Computed values

the reaction SiF4* → SiF3* + F* on Si-terminated IrSi(011) (axes b < a < c) precovered with 5.1 Cl per nm², 1.57 nm² cell / RPBE//rev-vdW-DF2 (remark: not checked against measurements) / reaction energy (each species adsorbed separately) 0.98 eV
LiF(100), ligand transfer F* + Zn(acac)2 → acac* + ZnF(acac), which hands acac to a top Li atom (originally bonded to 5 F), 1.18 nm² cell / HSE06-D3(BJ)//r2SCAN+rVV10 (remark: not checked against measurements; the ligand ends on another atom) / reaction energy (from the separated reactants to the separated products) 1.35 eV
reaction Ru(Me-amd)2* → Ru(CH3NC(CH3)NCH2)(Me-amd)* + H* on Ru(10-15), Me-amd: N,N'-dimethylacetamidinate / RPBE//rev-vdW-DF2 (remark: this method puts whole depositions too far uphill) / reaction energy (each species adsorbed separately) -0.22 eV
*AlH$_2$Cl → *AlH$_2$ + *Cl on NiAl(100) (Al-terminated) / optB88-vdW//rev-vdW-DF2 (remark: this method puts whole depositions too far uphill) / reaction energy (each species adsorbed separately) -0.20 eV
amorphous SiO2 with 4.1 OH per nm², etch step (*O)2SiF2 + HF(g) + NH3(g) → (*O)SiF3 + *OH + NH3(g) (HF breaking the Si-O back bond, with NH3 as the proton's relay; once the site has reacted with 1 HF), at a site where one Si atom starts bonded to F at 1.57, F at 1.57, O at 1.61, O at 1.61 Å, 1.45 nm² cell / RPBE//r2SCAN+rVV10 (remark: not checked against measurements; one patch of a glass that a learned potential made; one site of one small amorphous model; the surface is metastable, as it has a lower form) / reaction energy (from the separated reactants to the separated products) -0.21 eV / reaction energy (from the separated reactants to the separated products, at the best site found) -0.44 eV / reaction energy (from the separated reactants to the adsorbed products, before desorption) -0.49 eV
splitting of adsorbed Al(CH$_3$CH(CH$_2$)CH$_3$)2F into surface-bound Al(CH$_3$CH(CH$_2$)CH$_3$)2 and one fluorine adatom on the aluminum-terminated (10-11) face of Ni$_2$Al$_3$ / optB88-vdW//rev-vdW-DF2 (remark: this method puts whole depositions too far uphill) / reaction energy (each species adsorbed separately) 0.26 eV
cleavage of the IrO–cod bond of adsorbed IrO(cod) on the (100) surface of Ir, cod: 1,5-cyclooctadiene / RPBE//rev-vdW-DF2 (remark: this method puts whole depositions too far uphill) / reaction energy (each species adsorbed separately) -0.57 eV
the reaction Al(CH3CH(CH2)CH3)(N(CH3)2)* → Al(N(CH3)2)* + CH3CH(CH2)CH3* on Al-terminated D023-ZrAl3(110) / rev-vdW-DF2 (remark: this method puts whole depositions too far uphill) / reaction energy (each species adsorbed separately) 0.62 eV
the reaction cyclo[CH(SiCl3)CHCHCHCH]* → (Cp)* + SiCl3* on Si/Ti-terminated C54-TiSi2(131) (axes a < b < c) / rev-vdW-DF2 (remark: not checked against measurements) / reaction energy (each species adsorbed separately) -2.20 eV
reaction CoO(tmeda)* → CoO* + tmeda* on Co(0001), tmeda: tetramethylethylenediamine / rev-vdW-DF2 (remark: this method puts whole depositions too far uphill) / reaction energy (each species adsorbed separately) 0.99 eV
SiI$_3$CH$_3$* dissociation to CH$_3$* and SiI$_3$* on the silicon-terminated hexagonal MoSi$_2$(10-11) surface / RPBE//rev-vdW-DF2 (remark: not checked against measurements; the surface itself rearranges; an adsorbate has partly split) / reaction energy (each species adsorbed separately) -0.22 eV
the reaction CH3OH* → CH3O* + H* on Si-terminated ZrSi2(021) (axes c < a < b) / RPBE//rev-vdW-DF2 (remark: not checked against measurements) / reaction energy (each species adsorbed separately) -1.29 eV
surface reaction SiF$_2$I(a) → SiF$_2$(a) + I(a) on the Si termination of HfSi(210) (unit cell axes b < c < a) / RPBE//rev-vdW-DF2 (remark: not checked against measurements) / reaction energy (each species adsorbed separately) -0.06 eV
the reaction Hf(CH3O)(MeCp)2(NH3)* → Hf(CH3O)(MeCp)2(NH2)* + H* on Hf/N-terminated HfN(100) / RPBE//rev-vdW-DF2 (remark: this method puts whole depositions too far uphill) / reaction energy (each species adsorbed separately) -1.82 eV
Si$_{40}$C$_{44}$H$_{60}$ model of a-SiC:H at 42 at% H, reaction Si-C + HCl → Si-Cl + H-C of one molecule with one Si-C bond, at one 1.88 Å bond picked as typical, with the attacked Si bonded to 4 C, and the leaving C to 2 H and 2 Si at angles of 107°, 108° and 111° to the bond / r2SCAN+rVV10 (remark: this method missed its lab check on reaction energies; the glass is a bond-switching model) / reaction energy (from the free gas and the empty glass, negative if favourable) 1.07 eV
elementary step CCCHCHCC* + * → CCHCHCC* + C* on Rh(100) / optB88-vdW//rev-vdW-DF2 (remark: not checked against measurements) / reaction energy (each species adsorbed separately) -0.09 eV
the reaction Si(CH3)3(OH)* → Si(CH3)2(OH)* + CH3* on W(110) / rev-vdW-DF2 (remark: not checked against measurements) / reaction energy (each species adsorbed separately) -1.02 eV
F transfer from adsorbed SiF2I2 to the Ni/Si-terminated NiSi(010) surface (unit cell with b < a < c) to give SiFI2* and F* / optB88-vdW//rev-vdW-DF2 (remark: not checked against measurements) / reaction energy (each species adsorbed separately) -1.18 eV
GaN(10-10) with each topmost Ga capped by one OH and each topmost N by one H, etch step *Ga + *NH + HF(g) + H2O(g) → *Ga-F + *NH-H + H2O(g) (HF splitting its H-F bond over Ga and NH, with H2O as the proton's relay), 0.99 nm² cell / r2SCAN+rVV10 (remark: not checked against measurements; other bonds change too) / reaction energy (from the separated reactants to the separated products) -0.94 eV / reaction energy (from the separated reactants to the adsorbed products, before desorption) -1.65 eV / desorption energy of the gaseous product 0.71 eV
Al(CH3)3* + RuF5* -> Al(CH3)3F* + RuF4* on Al/Ru-terminated RuAl (110) / rev-vdW-DF2 (remark: this method puts whole depositions too far uphill; a bond is so stretched that an adsorbate may be little more than its pieces) / reaction energy (each species adsorbed separately) -0.89 eV
otherwise H-terminated Ge(001)-(2×1), reaction I* + H* → HI(g) (recombinative desorption) at neighbouring atoms of two dimers in one row (Ge-I and Ge-H), 2.56 nm² cell / rev-vdW-DF2//r2SCAN+rVV10 (remark: not checked against measurements) / reaction energy (to the separated products) 2.22 eV
elementary step H$_2$O$_2$* → 2OH* on the Pt(111) surface / rev-vdW-DF2 (remark: not checked against measurements) / reaction energy (each species adsorbed separately) -1.65 eV
the reaction CuI* + H* → Cu* + HI* on Al/Cu-terminated η2-CuAl(001) (axes b < c < a) / RPBE//rev-vdW-DF2 (remark: this method puts whole depositions too far uphill) / reaction energy (each species adsorbed separately) 2.01 eV
SiH$_2$I$_2$* → SiH$_2$I* + I* on Cl-precovered, Si-terminated TaSi$_2$(10-12) (9.2 Cl/nm²), 1.53 nm² cell / RPBE//rev-vdW-DF2 (remark: not checked against measurements; the surface itself rearranges; the layer rearranges into a lower form than its reference; it may split as it lands; the layer rearranges into a higher form than its reference, and a lower one may exist; the layer has a lower arrangement that the search missed; may include a further rebuilding of the surface; the layer is metastable) / reaction energy (each species adsorbed separately) 2.47 eV